{"compound": "AuPtTi", "space_group": "P4/nmm, tetragonal", "method": "r²SCAN", "ΔE_f [eV/atom]": -0.79}
{"compound": "HfTi3Br10I2", "space_group": "Cm", "method": "r²SCAN", "remark": "doubtful: it includes the strain energy of another functional's geometry", "formation energy referenced to the Amm2 phases of Ti2Br5I and Hf2Br5I [meV/atom]": -31.13}
{"compound": "CuK2RbCs2Sb2", "space_group": "R-3m, rhombohedral", "system": "neutral Cs_K, 32-atom cell", "method": "revPBE0", "calculated maximum bandgap in the neighbourhood of the Fermi energy [eV]": 2.419, "calculated electronic gap between occupied and empty levels [eV]": 2.419}
{"compound": "SnPd2Y", "space_group": "Fm-3m, cubic", "system": "(110) face, 4.7 Å film", "method": "r2SCAN+SOC", "remark": "doubtful", "density of electronic states g(E) within roughly 0.2 eV on either side of the Fermi level [states/eV per atom]": 0.539}